Task: estimate the rVV10 result for a nanosheet of CuAsO2 (P-1, no. 2) (3-layer stack).
Answer: ⟨d_NN⟩ 1.845 Å, separation of the outermost nuclei along the surface normal 9.216 Å and average interlayer spacing 3.824 Å

Task: estimate the DFT-HSE06 result for a (001)-oriented surface of ZnSiO3 (Pnma, no. 62) (9.6 Å thick).
Answer: ⟨d_NN⟩ 1.807 Å, film thickness measured between the outermost atomic centers 8.913 Å and min. internuclear distance 1.669 Å

Q: What does DFT-r2SCAN give for a (100)-oriented surface of titanium gallium carbide Ti3GaC (P4/mbm, no. 127) (8.7 Å thick)?
A: The ⟨d_NN⟩ is 2.175 Å, the film thickness measured between the outermost atomic centers is 7.933 Å and the min. internuclear distance is 1.942 Å.

Q: What does DFT-HSE06 give for a (001)-oriented surface of tetragonal scheelite LuNbO4 (5.4 Å thick)?
A: The ⟨d_NN⟩ is 1.901 Å, the film thickness measured between the outermost atomic centers is 4.527 Å and the min. internuclear distance is 1.822 Å.

Q: What does DFT-r2SCAN give for a (100)-oriented surface of Cs2RbNbOF5 (I4mm, no. 107) (9.9 Å thick)?
A: The ⟨d_NN⟩ is 2.283 Å, the film thickness measured between the outermost atomic centers is 9.046 Å and the min. internuclear distance is 1.781 Å.

Q: What does DFT-r2SCAN give for a (010)-oriented surface of Ag-Cu compound AgCu5 (Amm2, no. 38) (7.9 Å thick)?
A: The ⟨d_NN⟩ is 2.455 Å, the film thickness measured between the outermost atomic centers is 6.787 Å and the min. internuclear distance is 2.379 Å.

Q: What does DFT-r2SCAN give for a (110)-oriented surface of Ag-Ga compound Ag8Ga (I4/mmm, no. 139) (12.1 Å thick)?
A: The ⟨d_NN⟩ is 2.834 Å, the film thickness measured between the outermost atomic centers is 10.05 Å and the min. internuclear distance is 2.804 Å.

Q: What does DFT-r2SCAN give for a (10-10)-oriented surface of Sc-Ni-Al compound Sc3NiAl5 (P-62m, no. 189) (11.6 Å thick)?
A: The ⟨d_NN⟩ is 2.614 Å, the film thickness measured between the outermost atomic centers is 10.15 Å and the min. internuclear distance is 2.533 Å.

Q: What does DFT-HSE06 give for a (010)-oriented surface of silver gallium sulfide AgGaS2 (Pmn21, no. 31) (15.8 Å thick)?
A: The ⟨d_NN⟩ is 2.294 Å, the film thickness measured between the outermost atomic centers is 14.21 Å and the min. internuclear distance is 2.157 Å.

Task: estimate the DFT-r2SCAN result for the (001) surface of WNiSi (Pnma) (13.9 Å film).
Answer: ⟨d_NN⟩ 2.353 Å, film thickness measured between the outermost atomic centers 12.73 Å and min. internuclear distance 2.237 Å

Q: What does DFT-PBEsol give for a (101)-oriented surface of Gd2O2Te (I4/mmm, no. 139) (3.7 Å thick)?
A: The ⟨d_NN⟩ is 2.311 Å, the film thickness measured between the outermost atomic centers is 2.054 Å and the min. internuclear distance is 2.129 Å.

Task: estimate the DFT-r2SCAN result for a (100)-oriented surface of La-Ag-Al compound LaAg2Al2 (I4/mmm, no. 139) (9.0 Å thick).
Answer: ⟨d_NN⟩ 2.716 Å, film thickness measured between the outermost atomic centers 6.852 Å and min. internuclear distance 2.528 Å

Task: estimate the r2SCAN+D3(BJ) result for a nanosheet of hafnium zirconium tin sulfide Hf2ZrSnS8 (Pm, no. 6) (thickness 1 layer).
Answer: ⟨d_NN⟩ 2.534 Å, separation of the outermost nuclei along the surface normal 3.125 Å, lattice constant a 3.642 Å and cell length b 12.68 Å

Task: estimate the DFT-PBEsol result for a (110) film of GaN (about 8 Å thick, with Sc for the outermost Ga).
Answer: ⟨d_NN⟩ 2.068 Å, separation of the outermost nuclei along the surface normal 6.023 Å and separation between a replacement atom and the closest atom in the rest of the thin film 2.070 Å

Q: What does HSE06+D3 give for a nanosheet of HfPt2S2Se4 (C2/m, no. 12) (2-layer stack)?
A: The ⟨d_NN⟩ is 2.468 Å, the separation of the outermost nuclei along the surface normal is 9.233 Å and the average interlayer spacing is 5.963 Å.

Q: What does DFT-r2SCAN give for a (10-11)-oriented surface of Ru-Ir compound Ru4Ir (R-3m, no. 166) (4.6 Å thick)?
A: The ⟨d_NN⟩ is 2.338 Å, the film thickness measured between the outermost atomic centers is 2.984 Å and the min. internuclear distance is 2.271 Å.